With r2SCAN+rVV10, we obtain for Hf4CN in I4_1md, No. 109 a bulk modulus of 198 GPa.